DFT results

compound & system & functional & remark & new O-N bond length in the product [Å] \\
\hline
amorphous SiO2 with 4.1 F per nm² & etch step (*O)SiF3 + NF3(g) → *ONF2 + SiF4(g) (NF3 breaking the last Si-O back bond; once the site has reacted with 2 HF), at the Si that starts bonded to F at 1.56, F at 1.57, F at 1.57 and O at 1.60 Å, whose 1.60 Å bond breaks, 1.45 nm² cell & r2SCAN+rVV10 & one patch of a glass that a learned potential made; one site of one small amorphous model; the surface is metastable, as it has a lower form & 1.35 \\